First-principles data

Y2SbAs [P4/mmm] | PET-OMAD-S (machine-learned potential) | shear modulus (Hill average) 40.89 GPa | Young's modulus (Hill average) 104.1 GPa | highest zone-centre vibration of the computed cell 202.7 cm⁻¹ | energy of mixing from YSb and YAs in the Fm-3m structure 53.95 meV/atom | Poisson's ratio (Hill average) 0.273 | longitudinal speed of sound in a polycrystal 4.701 km/s
alpha-GeTe [R3m], +1.5% shear strain between [0001] and [1-100] | r2SCAN (remark: without LO-TO splitting) | highest zone-center phonon frequency 158 cm-1; vs experiment: unstrained GeTe (rhombohedral, R3m): highest zone-centre phonon = 140 cm⁻¹ (A1 mode, Raman)
Rh3Cr [P63/mmc] | r2SCAN+SOC | density of states within about 0.2 eV of the Fermi level 1.085 states/eV per atom | largest spin moment on one atom 2.840 μB | largest orbital moment on one atom, in size 0.035 μB
SnAlMo10 [C2/m] | HSEsol+SOC | computed band gap 0.0 eV